Simulation summary

GGA-PBEsol predicts that TaIrGe (space group F4̄3m, cubic) has an enthalpy of formation of -0.59 eV atom⁻¹.
GGA-PBEsol predicts that Mn2Fe2PdNi5 (space group Pmmm) has an enthalpy of formation of 0.01 eV atom⁻¹.